Calculated properties

Compound, Case, Method, Remark, Result
OH-terminated amorphous Al2O3 (7.2 OH nm⁻²), "reaction [C5H7O2]* + Mo(MeCp)(CO)2(NO) → [C5H7O2]Mo(MeCp)(CO)(NO)* + CO (Mo(MeCp)(CO)2(NO) = dicarbonyl(methylcyclopentadienyl)(nitrosyl)molybdenum) at a full inhibitor layer of acetylacetone (enol) (bound by Hacac + OH* → C5H7O2* + H2O; 3.6 per nm²), 1.11 nm² cell, gas at 10 Pa", transition-state theory on rev-vdW-DF2//r2SCAN+rVV10, not checked against measurements; an unconfirmed saddle; one patch of a glass that a learned potential made; the slab has a lower form; with estimated vibrations, "log10 of the net rate per site in s⁻¹ at 150 °C, ignoring competing reactions -16.8; log10 of the net rate per site in s⁻¹ at 250 °C, ignoring competing reactions -14.1; log10 of the net rate per site in s⁻¹ at 350 °C, ignoring competing reactions -12.2"
"W (110), bare", "reaction Hf(NEtMe)4 → Hf(NEtMe)3* + NEtMe* (Hf(NEtMe)4 = tetrakis(ethylmethylamido)hafnium) at a full inhibitor layer of trimethoxy(propyl)silane (bound by Si(nPr)(OMe)3 → SiC5H13O2* + CH2O* + ½ H2; 2.0 per nm²), 1.48 nm² cell, gas at 10 Pa", transition-state theory on r2SCAN+rVV10, "not checked against measurements; from a constrained structure, not a true saddle; the final products' energy is unknown; the inhibitors move aside, over an unknown barrier; with estimated vibrations", "log10 of the net rate per site in s⁻¹ at 150 °C, ignoring competing reactions -45.6; log10 of the net rate per site in s⁻¹ at 250 °C, ignoring competing reactions -38.3; log10 of the net rate per site in s⁻¹ at 350 °C, ignoring competing reactions -33.2"
a-Si3N4 with 4.3 NH2/nm² and 4.3 NH/nm², "reaction N-H* + HfI4 → N-HfI3* + HI, 1.16 nm² cell, gas at 10 Pa", transition-state theory on r2SCAN+rVV10, this method missed its lab check on sticking probabilities; includes a surface proton's move; its edge-sharing tetrahedra may be unusually reactive; one patch of a glass that a learned potential made; other bonds change too; the adsorbed by-product has given its proton to another atom; the slab has a lower form, "log10 of the net rate per site in s⁻¹ at 150 °C, ignoring competing reactions 0.8; log10 of the net rate per site in s⁻¹ at 250 °C, ignoring competing reactions 2.8; log10 of the net rate per site in s⁻¹ at 350 °C, ignoring competing reactions 3.8; log10 of the net rate per site in s⁻¹ at 450 °C, ignoring competing reactions 3.9"
clean (100) surface of TiN, "reaction [C2H6N]* + Ru(PhEt)(Et-chd) → [C2H6N]Ru(PhEt)* + Et-chd (Ru(PhEt)(Et-chd) = (1-ethyl-1,4-cyclohexadiene)(ethylbenzene)ruthenium) at a full inhibitor layer of bis(dimethylamino)dimethylsilane (bound by SiMe2(NMe2)2 → SiC4H12N* + C2H6N*; 1.1 per nm²), less one molecule per cell,, 1.78 nm² cell, gas at 10 Pa", transition-state theory on rev-vdW-DF2//r2SCAN+rVV10, "not checked against measurements; from a constrained structure, not a true saddle; its electronic state is in doubt; with estimated vibrations", "log10 of the net rate per site in s⁻¹ at 150 °C, ignoring competing reactions -33.9; log10 of the net rate per site in s⁻¹ at 250 °C, ignoring competing reactions -27.7; log10 of the net rate per site in s⁻¹ at 350 °C, ignoring competing reactions -23.4"
"Ru (0001), bare", "reaction PhCOOH → C7H5O2* + H* (by O-H scission; PhCOOH = benzoic acid), 1.01 nm² cell, gas at 10 Pa", transition-state theory on r2SCAN+rVV10, this method missed its lab check on sticking probabilities, "log10 of the net rate per site in s⁻¹ at 150 °C, ignoring competing reactions 4.4; log10 of the net rate per site in s⁻¹ at 250 °C, ignoring competing reactions 4.3; log10 of the net rate per site in s⁻¹ at 350 °C, ignoring competing reactions 4.3; log10 of the net rate per site in s⁻¹ at 450 °C, ignoring competing reactions 4.2"
"bare cubic TaN(100), distorted", "reaction Ru(dmpd)2 → C14H21Ru* + H* (by C-H scission, on the surface's metal atoms; Ru(dmpd)2 = bis(2,4-dimethylpentadienyl)ruthenium), 1.54 nm² cell, gas at 10 Pa", transition-state theory on rev-vdW-DF2//r2SCAN+rVV10, this method missed its lab check on sticking probabilities; includes a rearrangement of the surface; its electronic state is in doubt; other bonds change too; the adsorbed molecule has a nearly broken bond; the ideal slab's distortion is peculiar to this cell, "log10 of the net rate per site in s⁻¹ at 150 °C, ignoring competing reactions 4.2; log10 of the net rate per site in s⁻¹ at 250 °C, ignoring competing reactions 4.1; log10 of the net rate per site in s⁻¹ at 350 °C, ignoring competing reactions 4.1; log10 of the net rate per site in s⁻¹ at 450 °C, ignoring competing reactions 4.1"
methylated amorphous SiO2 with 2.8 Si-CH3/nm² and 1.4 OH/nm² (model of SiOCH), "reaction O-H* + Ru(acac)2(CO)2 → O-Ru(acac)(CO)2* + Hacac (Ru(acac)2(CO)2 = bis(acetylacetonato)dicarbonylruthenium), 1.45 nm² cell, gas at 10 Pa", transition-state theory on optB88-vdW//r2SCAN+rVV10, "r2SCAN+rVV10 missed its lab check on sticking probabilities; one patch of a glass that a learned potential made; the product can fall back, so it assumes a further step that takes 1 s; the slab may have a lower form", "log10 of the net rate per site in s⁻¹ at 150 °C, ignoring competing reactions -6.2; log10 of the net rate per site in s⁻¹ at 250 °C, ignoring competing reactions -6.7; log10 of the net rate per site in s⁻¹ at 350 °C, ignoring competing reactions -5.4; log10 of the net rate per site in s⁻¹ at 450 °C, ignoring competing reactions -4.4"
bare C54-TiSi2(001), "reaction Ru(EtCp)(NC4H4) → Ru(EtCp)* + NC4H4* (Ru(EtCp)(NC4H4) = (ethylcyclopentadienyl)(pyrrolyl)ruthenium), 1.57 nm² cell, gas at 10 Pa", transition-state theory on r2SCAN+rVV10, "this method missed its lab check on sticking probabilities; a higher saddle may lie on the way; the adsorbed molecule has a nearly broken bond; the product can fall back, so it assumes a further step that takes 1 s; the slab has a lower form", "log10 of the net rate per site in s⁻¹ at 150 °C, ignoring competing reactions -2.5; log10 of the net rate per site in s⁻¹ at 250 °C, ignoring competing reactions -1.9; log10 of the net rate per site in s⁻¹ at 350 °C, ignoring competing reactions -1.5; log10 of the net rate per site in s⁻¹ at 450 °C, ignoring competing reactions -1.3"